DFT results

r²SCAN+SOC run on Ti3HfC2As2 (space group P3m1), tungsten dopant on a titanium site (W_Ti) (site 1 of 3), 1 in 12 (remark: doubtful: it includes the strain energy of another functional's geometry) finished: substitution energy = 1.40 eV
r²SCAN run on SrYF5 (space group C2/m) finished: volume = 19.7 Å³/atom
HSE06 run on HfZrMoZn (space group F-43m) (remark: doubtful: it includes the strain energy of another functional's geometry) finished: formation energy = -0.11 eV/atom
HSE06 run on Y3PdAg2 (space group P-3m1), Cd substituting for Pd, 1 in 6 finished: substitution energy = 1.12 eV
LDA run on Hf5In2 (space group P-1) finished: density of states within about 0.4 eV of the Fermi level = 0.925 states/eV per atom
PBEsol run on ZrHfS2Se2, arsenic dopant on a sulfur site (As_S) (next to 2 Hf and 1 Zr) in a sheet, 1 in 12 (remark: doubtful) finished: work function = 5.86 eV
r²SCAN run on La3TiSb5 (space group P63/mcm), As substituting for Sb (8-fold site), 1 in 20 finished: lattice constant a = 9.574 Å, lattice constant c = 6.315 Å, mean distance from the doped site to its 8 nearest neighbours = 3.255 Å, change in volume per atom = -0.907 %
PBEsol run on rock salt tin selenide (space group Fm-3m), rhodium dopant on a tin site (Rh_Sn), 1 in 27 finished: theoretical gap between filled and empty levels = 0.000 eV
PBEsol run on (10-11)-oriented Co6Ru surface (space group R-3), 8.3 Å film finished: density of states within about 0.2 eV of the Fermi level = 1.443 states/eV per atom, spin polarisation near the Fermi level = -29.82 %, largest spin moment on one atom = 1.916 μB
r²SCAN+D3(BJ) run on chalcopyrite silver gallium sulfide (space group I-42d), yttrium dopant on a silver site (Y_Ag), 1 in 16 (remark: doubtful: the moment doesn't fit the electron count, so bands are partly filled on this k-mesh) finished: net spin moment of the cell = 1.75 μB, largest spin moment on one atom = 0.346 μB
PBEsol run on cesium hexabromouranate(IV) (Cs2UBr6) (space group Fm-3m), tantalum dopant on a uranium site (Ta_U), 1 in 4 (remark: doubtful) finished: net spin moment of the cell = 7 μB
LDA run on NiCuZnAl (space group F-43m), (110) surface, 8.2 Å film finished: work function = 4.76 eV